| compound | system | method | remark | infrared intensity (per cell, field normal to the surface) [km/mol] |
|---|---|---|---|---|
| α-cristobalite SiO2(101) surface with 4.9 single silanol groups per nm² | band of the C-H stretch of CH bonded to two C and Hf (5 modes per cell) at the reacting site before the step O-Hf(C5H5)(NMe2)2* → O-HfH(C5H5)(NMe2)* + MeN=CH2 (earlier: HfCp(NMe2)3 binds at O-H and loses NMe2 as HNMe2), A_cell = 1.6 nm² | rev-vdW-DF2 | not checked against measurements | 4.7 |
| otherwise H-covered Si(001)-2×1 | band of the antisymmetric Si-H stretch of SiH3 bonded to Ge (2 modes per cell) at the reacting site after the step SiH4(g) → SiH3* + H* (at the two atoms of one dimer (bare Si and bare Ge)), 2.4 nm² cell | PBEsol | not checked against measurements; the product may have lower forms | 8.3 |
| β-Si3N4(0001) surface terminated with 6.0 NH2 and 6.0 NH per nm² | band of the antisymmetric N-H stretch of weakly hydrogen-bonded NH2 bonded to Si (3 modes per cell) at the reacting site before the step N-H* + Si(nPr)Cl3 → N-Si(nPr)Cl2* + HCl, A_cell = 1.5 nm² | r2SCAN+rVV10 | not checked against measurements | 11 |